## InGa₂As₃ (space group Cmc2₁, orthorhombic)
PBE results
ΔHf: -0.29 eV per atom

## Mg₂PCl (space group P6̄m2, hexagonal), (112̄0) surface plane, 11.2 Å film
PBEsol results
surface formation energy: 0.33 J/m^2

## Tl3SbS4 (space group I-43m)
AM05 results
remark: doubtful
electron effective mass: 0.38 mₑ

## Pb4S3Se (space group R-3m), (10-10) surface, 4.9 Å film
PBE results
average nearest-neighbor distance: 2.778 Å
slab thickness d between the centres of the outermost atoms: 3.231 Å
shortest nearest-neighbor distance: 2.715 Å

## Cs₂PbO₃ (space group Cmcm, orthorhombic)
PBEsol results
theoretical VBM–CBM gap: 1.62 eV

## wurtzite magnesium selenide (space group P6₃mc, hexagonal), (112̄0) surface plane, 10.5 Å film
HSE06@PBE results
IP: 6.83 eV

## 1T-PtSe2 (space group P-3m1), neutral Pt vacancy, under +1.5% of biaxial strain in the (0001) plane, 27-atom cell
PBE results
remark: doubtful: the average over energy may be far from the value at the Fermi level itself, and can even change the other way
average DOS within approximately ±0.4 eV of the Fermi level: 0.294 states/eV per atom

## TaAsO₅ (space group Pnma, orthorhombic)
PBE results
atomic volume: 16.3 Å^3/atom

## PtPdSi₂ (space group Pmn2₁, orthorhombic), (100) surface plane, 7.1 Å film
PBE results
work function: 4.72 eV

## MnP₂GeSe₆, neutral Ge-on-P antisite defect (GeP) in a sheet, 30-atom cell
PBEsol results
z_max − z_min of the atomic positions: 3.467 Å
average displacement of first-nearest-neighbor atoms away from the defect site: 0.128 Å
largest host-atom relaxation distance: 0.157 Å

## HfTiGa₂As₂ (space group C2, monoclinic), (100) surface plane, 6.7 Å film
MACE-MPA-0 (machine-learned potential) results
surface formation energy: 1.07 J/m^2

## ScGaAlInO₆ (space group R3, rhombohedral)
RPBE results
remark: doubtful: it includes the strain energy of another functional's geometry
mixing enthalpy with respect to R3 ScGaAl₂O₆ and R3 ScGaIn₂O₆: 16.10 meV atom⁻¹